First-principles data

amorphous SiO2 film surface with an areal OH density of 4.1/nm², reaction O-H* + HfCp(NMe2)3 → O-Hf(C5H5)(NMe2)2* + HNMe2 (HfCp(NMe2)3 = (cyclopentadienyl)tris(dimethylamido)hafnium) at a full inhibitor layer of 2,2,6,6-tetramethyl-3,5-heptanedione (enol) (bound by Hthd + OH* → C11H19O2* + H2O; 1.4 per nm²), 1.45 nm² cell, gas at 10 Pa by transition-state theory on r²SCAN+rVV10 (remark: not checked against measurements; one patch of a glass that a learned potential made; the reference layer relaxed to a lower form; the slab has a lower form; with estimated vibrations) -> Arrhenius activation energy at 250 °C, relative to the adsorbed state 1.37 eV, log10 of the prefactor of the reaction from the adsorbed state in s⁻¹ at 250 °C 9.6, log10(k/s⁻¹) from the adsorbed state at 250 °C -3.7, log10 of the rate constant of the reverse reaction in s⁻¹ at 250 °C 9.1, log10 of the reaction probability at 250 °C -15.4